When the 193Ir Mössbauer parameters of Sc2IrPdAl4 (space group Amm2) is calculated with r²SCAN, the Mössbauer quadrupole splitting of iridium is -1.40 mm/s, the EFG tensor eigenvalue V_zz for Ir is -8.20 ×10²¹ V/m² and the EFG asymmetry (Ir) is 0.80.
We ran r²SCAN on the 193Ir Mössbauer parameters of CoAlIrO6 (space group P-31c) and found that its Mössbauer quadrupole splitting of iridium is 1.31 mm/s, its EFG tensor eigenvalue V_zz for Ir is 8.07 ×10²¹ V/m² and its EFG asymmetry (Ir) is 0.57.
We ran r2SCAN + spin-orbit coupling on CrCoB (space group Pnma) and found that its μ_orb of Cr (spins ∥ [1 −0.35 0]) is -0.002 Bohr magnetons, its μ_orb of Co (spins ∥ [1 −0.35 0]) is 0.011 Bohr magnetons and its Cr orbital moment for magnetization along the c axis is -0.004 Bohr magnetons.
We ran r2SCAN+rVV10 on Ba5ReN5 (space group C2/m) and found that its net magnetization is 0.00 μ_B/atom.
We ran r2SCAN+rVV10 on PuNI (space group P4/nmm) and found that its magnitude of the I quadrupole coupling constant is 19.9 MHz and its highest pure quadrupole resonance frequency of iodine is 5.94 MHz.
When BaIrIn4 (space group Pmma) is calculated with HSE06 + spin-orbit coupling, the undoped b-axis Seebeck coefficient at 300 K is 2 μV K⁻¹ and the undoped b-axis Seebeck coefficient at 600 K is 5 μV K⁻¹.
We ran r²SCAN on the 197Au Mössbauer parameters of SrPdAuAl2 (space group P4/nmm) and found that its Mössbauer quadrupole splitting of gold is 0.78 mm/s, its EFG tensor eigenvalue V_zz for Au is 7.38 ×10²¹ V/m² and its EFG asymmetry (Au) is 0.00.
When free carriers (electrons) in CeSiO4 (space group I4_1/amd) is calculated with HSE06 + spin-orbit coupling (remark: The electrons are so heavy that they may hop rather than move in bands, which the calculation assumes), the Seebeck coefficient S at T = 600 K and doping concentration 1e+18 cm⁻³ is -892 μV K⁻¹, the Seebeck coefficient S at T = 600 K and doping concentration 1e+19 cm⁻³ is -694 μV K⁻¹, the Seebeck coefficient S at T = 600 K and doping concentration 1e+20 cm⁻³ is -495 μV K⁻¹ and the Seebeck coefficient S at T = 600 K and doping concentration 1e+21 cm⁻³ is -296 μV K⁻¹.
We ran r²SCAN on Fr3RbHg2F9 (space group P-3m1) and found that its bandwidth of spin-wave excitations is 1090 meV.
When free carriers (electrons) in Sr2Ca2Bi2S (space group I4/mmm) is calculated with HSE06 + spin-orbit coupling, the Seebeck coefficient S at T = 600 K and doping concentration 1e+18 cm⁻³ is -457 μV K⁻¹, the Seebeck coefficient S at T = 600 K and doping concentration 1e+19 cm⁻³ is -264 μV K⁻¹ and the Seebeck coefficient S at T = 600 K and doping concentration 1e+20 cm⁻³ is -107 μV K⁻¹.
We ran r²SCAN on Ba3AuSn3 (space group C2/m) and found that its EFG tensor eigenvalue V_zz for Au is 38.5 ×10²¹ V/m², its EFG asymmetry (Au) is 0.13, its magnitude of the Au quadrupole coupling constant is 510 MHz and its highest pure quadrupole resonance frequency of gold is 256 MHz.
We ran r2SCAN+rVV10 on the AuSn (10-11)/Sr2Nb5O9 (001) interface (remark: the work of separation and contact potential missed their lab checks) and found that its work function difference (film minus the substrate) is 2.63 eV.
When p-type transport in AgCuCdSnSe4 (space group I-4) is calculated with HSE06 + spin-orbit coupling, the Seebeck coefficient S at T = 300 K and doping concentration 1e+18 cm⁻³ is 458 μV K⁻¹, the Seebeck coefficient S at T = 300 K and doping concentration 1e+19 cm⁻³ is 278 μV K⁻¹, the Seebeck coefficient S at T = 300 K and doping concentration 1e+20 cm⁻³ is 137 μV K⁻¹ and the Seebeck coefficient S at T = 300 K and doping concentration 1e+21 cm⁻³ is 54 μV K⁻¹.
When p-type transport in SnSiP3 (space group Pnma) is calculated with r2SCAN + spin-orbit coupling (remark: The undoped crystal's own electrons and holes change the coefficient by 10 μV/K or more up to 10²¹ per cm³ at 300 K, up to 10²¹ at 600 K and up to 10²¹ at 900 K, and the second set's often at heavier doping and lower temperature too. Those values, of which some even have their sign reversed, hang on the overlap, and on giving electrons and holes the same relaxation time. r2SCAN can close a real gap. HSE06 gives these bands no gap), the Seebeck coefficient S at T = 900 K and doping concentration 1e+18 cm⁻³ is -3 μV K⁻¹ and the Seebeck coefficient S at T = 900 K and doping concentration 1e+19 cm⁻³ is -3 μV K⁻¹.
We ran HSE06 + spin-orbit coupling on p-type transport in WMo2Te6 (space group P3m1) and found that its maximum PF/τ at 300 K with a Seebeck coefficient of at least 100 μV/K in magnitude is 2.3 ×10¹⁰ W/(m K² s) and its maximum PF/τ at 600 K with a Seebeck coefficient of at least 100 μV/K in magnitude is 4.2 ×10¹⁰ W/(m K² s).
We ran r2SCAN with HSE06 band edges on an Al interstitial (Al_i) in Y3AlO6 (space group Cmc2_1) (growth conditions most conducive to defect formation) (remark: further charges may be stable) and found that its defect formation energy of the +2 charge state for E_F at the valence band edge is -3.43 eV, its defect formation energy of the +1 charge state for E_F at the valence band edge is 0.60 eV, its defect formation energy of the 0 charge state for E_F at the valence band edge is 5.85 eV and its defect formation energy of the -1 charge state for E_F at the valence band edge is 11.25 eV.
When TiFe2Pt (space group P4/mmm) is calculated with r2SCAN + spin-orbit coupling, the Ti orbital moment for magnetization along the c axis is -0.036 Bohr magnetons, the Fe orbital moment for magnetization along the c axis is 0.061 Bohr magnetons, the Ti orbital moment for magnetization along the a axis is -0.023 Bohr magnetons and the Fe orbital moment for magnetization along the a axis is 0.070 Bohr magnetons.
When free carriers (electrons) in 6H hexagonal perovskite Ba3SrTa2O9 is calculated with HSE06 + spin-orbit coupling, the (S²σ/τ)_max at T = 900 K is 17 ×10¹⁰ W/(m K² s).
When Ag2AlBS4 (space group I-4) is calculated with r²SCAN, the square root of the per-axis mean-square displacement (MSD) of Ag at 298 K is 0.151 Å, the square root of the per-axis mean-square displacement (MSD) of Al at 298 K is 0.093 Å, the square root of the per-axis mean-square displacement (MSD) of B at 298 K is 0.092 Å and the square root of the per-axis mean-square displacement (MSD) of S at 298 K is 0.100 Å.
When a C-on-O substitution (C_O) in rhombohedral Ca3SiO5 (Wyckoff site 9b, x = 0.12, y = 0.88, z = 0.46, growth conditions minimizing the defect formation energy) is calculated with r2SCAN with HSE06 band edges (remark: The perfect crystal gains by a distortion that a defect or a carrier set off in another calculation, so it is probably unstable at 0 K, and these numbers are for the undistorted form), the defect formation energy of the +3 charge state for E_F at the valence band edge is -1.28 eV and the defect formation energy of the +2 charge state for E_F at the valence band edge is -0.25 eV.
We ran r²SCAN on CoNi2IrAl4 (space group R-3m) and found that its EFG tensor eigenvalue V_zz for Ir is 1.49 ×10²¹ V/m², its EFG asymmetry (Ir) is 0.00, its magnitude of the Ir quadrupole coupling constant is 29.4 MHz and its highest pure quadrupole resonance frequency of iridium is 14.7 MHz.
When a Nb-on-W substitution (Nb_W) in BaW2TeO9 (space group P2_1) (2a (0.28, 0.52, 0.26), allowed μ_i giving the lowest defect ΔH_f) is calculated with r2SCAN with HSE06 band edges, the defect formation energy at mid-gap is 0.89 eV.
When the 197Au Mössbauer parameters of AuSc5Se4 (space group I4/m) is calculated with r²SCAN, the Mössbauer quadrupole splitting of gold is -1.48 mm/s, the EFG tensor eigenvalue V_zz for Au is -14.0 ×10²¹ V/m² and the EFG asymmetry (Au) is 0.00.
When the 197Au Mössbauer parameters of Hf3AuN (space group Cmcm) is calculated with r²SCAN, the Mössbauer quadrupole splitting of gold is 3.96 mm/s, the EFG tensor eigenvalue V_zz for Au is 35.6 ×10²¹ V/m² and the EFG asymmetry (Au) is 0.55.